Computed values

r²SCAN + spin-orbit coupling + Boltzmann transport with a constant mean free path run on tetragonal Rh2MoO6 (P42/mnm), at the r2SCAN equilibrium geometry (remark: the same calculation in r2SCAN missed its lab check; it has a gap, or nearly one, in some functional, so may be no metal; the mean Hall coefficient's sign depends on the scattering that is assumed) finished: ordinary low-field Hall coefficient RH for B ∥ a at 295 K (negative for electrons) = 16.8 ×10⁻¹⁰ m³/C, ordinary Hall coefficient R0 in the low-field limit (T = 295 K, H ∥ c, negative for electrons) = -3.27 ×10⁻¹⁰ m³/C, orientation-averaged normal Hall coefficient at 295 K (low field, negative for n-type conduction) = 10.1 ×10⁻¹⁰ m³/C
rev-vdW-DF2 run on Hf(NH3)Cl4 adsorbed on Hf/N-terminated HfN(100) (remark: the program warned about an electronic state) finished: closest Hf(ads)–N(surf) contact = 2.20 Å, shortest Hf_ads–Hf_surf distance = 3.20 Å, closest Cl(ads)–Hf(surf) contact = 2.60 Å, intra-adsorbate Hf–Cl bond length = 2.53 Å, intra-adsorbate Hf–N bond length = 2.40 Å, intra-adsorbate N–H bond length = 1.02 Å
HSE06 on r²SCAN+rVV10 geometries run on polar orthorhombic (Pca21) Hf0.5Zr0.5O2 with Gd on 6.25% of the cation sites, Ti on 3.12% of the cation sites and compensating vacancies on 1.56% of the O sites, stress-free, one quasi-random Zr15Hf14Gd2TiO63 cell, lowest unconstrained path found for polarization reversal in 32 formula units (remark: 4f levels left out) finished: calculated VBM–CBM gap (at the transition state) = 4.55 eV
r²SCAN+rVV10//rev-vdW-DF2 run on CH2CHC on the silicon-terminated IrSi(011) surface, Miller index referred to axes b < a < c (remark: the same calculation in rev-vdW-DF2 missed its lab check) finished: E_f (vs. CH4(g), H2(g)) = 3.64 eV
r2SCAN meta-GGA run on gadolinium-doped ZrO2 in the polar Pca2_1 phase, Gd on 12.5% of cation sites with compensating V_O on 3.12% of O sites, no applied stress, one SQS realization with cell contents Zr28Gd4O62 (remark: a more distorted form of the stress-free polar phase is lower) finished: mean static k value at fixed strain = 26.9, ε11^S (static, a = long axis) = 21.4, strain-clamped static dielectric constant εbb = 27.0, κ along the polar axis c (static, fixed strain) = 32.4
HSE06 hybrid DFT run on InGaZnO4 (P2/m), Os on Ga's site, Ga and Zn ordered in rows, charge +2, spin 1/2, about Cs symmetry, nucleus: O with 1 Os at 1.82 Å, 1 Ga at 2.01 Å and 1 Zn at 2.15 Å, 1.82 Å from the atom with the most spin, mean of 2 alike finished: ¹⁷O A-tensor eigenvalue of smallest magnitude = 8.95 MHz, ¹⁷O principal hyperfine coupling constant (middle by magnitude) = 10.3 MHz, ¹⁷O principal hyperfine coupling constant (largest in magnitude) = -48.8 MHz, core correction A1c to the ¹⁷O Fermi-contact hyperfine coupling = 14.1 MHz
rev-vdW-DF2 run on N2* → 2 N* on Mo(321) (remark: not checked against measurements) finished: energy of reaction with all species adsorbed separately = -1.49 eV
scalar-relativistic r²SCAN run on Ca + Zr system (two neutral atoms in free space), lowest state found, E_int/Vnn, with Vnn the nuclear repulsion energy (remark: not checked against measurements) finished: Coulomb screening function at an internuclear distance of 0.25 Å = 0.186, Coulomb screening function at an internuclear distance of 0.3 Å = 0.147, Coulomb screening function at an internuclear distance of 0.35 Å = 0.119, Coulomb screening function at an internuclear distance of 0.4 Å = 0.0943, Coulomb screening function at an internuclear distance of 0.45 Å = 0.0755, Coulomb screening function at an internuclear distance of 0.5 Å = 0.0617